DFT results

double perovskite WCdSr2O6 (space group P2_1/c, #14) / r2SCAN+U / volume: 13.7 Å³/atom